First-principles data

## Ru(EtCp)2 adsorbed on bare Ir(111), coverage 0.98 per nm², reacted: split into RuC14H17 (on Ir) and H (on Ir), 4 Ru-C, 1 C-C and 1 C-H bonds opened
vdW-DF2 results
remark: the same calculation in r2SCAN+rVV10 missed its lab check; other products may be lower
reactive chemisorption energy, gas-phase reference (negative = exothermic): -1.56 eV

## SiHCl₃/Ge(100) adsorption system, bare p(2×2) substrate with buckled dimers, coverage 0.78 per nm², reacted: split into SiHCl2 (on Ge) and Cl (on Ge), 1 Si-Cl bond opened
rev-vdW-DF2//r2SCAN+rVV10 results
remark: the same calculation in r2SCAN+rVV10 missed its lab check; other products may be lower
reactive chemisorption energy, gas-phase reference (negative = exothermic): -1.37 eV

## H₂O₂ on clean monoclinic ZrO₂(1̄11), coverage 0.75 per nm², reacted: split into O2H (on Zr) and H (on O), 1 O-H bond opened
RPBE-D3//r2SCAN+rVV10 results
remark: other products may be lower
reactive chemisorption energy, gas-phase reference (negative = exothermic): -1.52 eV

## butanal adsorbed on β-Si3N4(0001) with 6.0 NH2 and 6.0 NH per nm², coverage 0.67 per nm², reacted: C4H10NO (with NH2 from the surface, on Si)
rev-vdW-DF2//r2SCAN+rVV10 results
remark: not checked against measurements; other products may be lower
reactive chemisorption energy, gas-phase reference (negative = exothermic): -0.95 eV

## acetic acid adsorbed on bare monoclinic HfO2(-111), coverage 0.76 per nm², reacted: split into C2H3O2 (on Hf) and H (on O), 1 O-H bond opened
HSE06-D3//r2SCAN+rVV10 results
remark: other products may be lower
reactive chemisorption energy, gas-phase reference (negative = exothermic): -2.88 eV

## Hf(OtBu)4 adsorbed on W(110), with half a layer of O in threefold hollows (2×1), coverage 0.59 per nm², reacted: split into HfC12H27O3 (on O) and C4H9O (on W), 1 Hf-O bond opened
vdW-DF2 results
remark: not checked against measurements; other products may be lower
reactive chemisorption energy, gas-phase reference (negative = exothermic): -1.38 eV

## AlEt3 adsorbed on amorphous SiO2 with 4.1 OH per nm², coverage 0.69 per nm², reacted: split into AlC4H10 (on O) and C2H5 (on Si), 1 Al-C bond opened
rev-vdW-DF2//r2SCAN+rVV10 results
remark: the same calculation in r2SCAN+rVV10 missed its lab check; one small patch, and a learned potential made the glass; counts from the monomer, though the vapour can be largely dimers; the surface is metastable, as it has a lower form; other products may be lower
reactive chemisorption energy, gas-phase reference (negative = exothermic): -1.67 eV

## GaEt3 adsorbed on hydroxylated rutile SnO2(110), with 4.7 terminal OH and 4.7 bridging OH per nm², coverage 0.78 per nm², reacted: split into GaC4H10 (on O) and C2H5 (on O), 1 Ga-C bond opened
RPBE-D3//r2SCAN+rVV10 results
remark: not checked against measurements; electrons probably enter the slab's conduction band, so it's sensitive to the cell and method; depends on the slab's thickness; other products may be lower
reactive chemisorption energy, gas-phase reference (negative = exothermic): -1.67 eV

## ZrCp(NMe2)3 adsorbed on Ru(0001), with a full layer of H in fcc hollows, coverage 0.99 per nm², reacted: ZrC11H24N3 (with H from the surface, unbound)
rev-vdW-DF2 results
remark: not checked against measurements; other products may be lower
reactive chemisorption energy, gas-phase reference (negative = exothermic): -1.32 eV

## SiMeCl3 adsorbed on bare cubic TaN(100), distorted, coverage 0.65 per nm², reacted: split into SiCH3Cl2 (on Ta) and Cl (on Ta), 1 Si-Cl bond opened
r2SCAN+rVV10 results
remark: this method missed its lab check; the thin slab distorts; the surface is metastable, as it has a lower form; other products may be lower
reactive chemisorption energy, gas-phase reference (negative = exothermic): -3.62 eV

## Cl2 adsorbed on bare amorphous InGaZnO4, coverage 0.86 per nm², reacted: split into Cl (on Zn) and Cl (on O and Zn), 1 Cl-Cl bond opened
HSE06-D3//r2SCAN+rVV10 results
remark: not checked against measurements; one small patch, and a learned potential made the glass; other products may be lower
reactive chemisorption energy, gas-phase reference (negative = exothermic): -1.74 eV

## SiCl₄ adsorbed on the clean InAs(110) surface, coverage 0.64 per nm², reacted: split into SiCl3 (on As) and Cl (on In), 1 Si-Cl bond opened
ωB97M-V//r2SCAN+rVV10 results
remark: the same calculation in r2SCAN+rVV10 missed its lab check; other products may be lower
reactive chemisorption energy, gas-phase reference (negative = exothermic): -1.36 eV